At the r2SCAN+rVV10 level, BaSnSiSe4 (P21/m) shows a heat of formation of -1.07 eV per atom.
According to DFT-r2SCAN, Mg6RhAu3 (P21/m) has a heat of formation of -0.51 eV per atom.